First-principles data

* AlGaBa$_{2}$ (R3m): r2SCAN density of states within about 0.2 eV of the Fermi energy 0.476 states/eV per atom, average Fermi velocity 2.611 10⁵ m/s